At the DFT (PBEsol) level, O interstitial at the asymmetric 70° (10 -6 -4 1)/(8 -6 -2 -9) grain boundary in hcp Ru (ML-potential energy ranking 71 of 137 (1 = lowest energy), solute loading 0.99 atoms per nm²) (remark: not checked against measurements) shows a segregation energy from its most stable site in bulk Ru (negative if bound) of -1.07 eV.